First-principles data

α-quartz silica, under biaxial strain of -1.5% in the (0001) plane; Vashishta (force field); lowest ω<sub>opt</sub>(Γ) (< 0 if imaginary): 117.2 cm-1
Al<sub>3</sub>Zn (Pm-3m, no. 221); PET-OMat-S (machine-learned potential); lowest ω<sub>opt</sub>(Γ) (< 0 if imaginary): 121.0 cm-1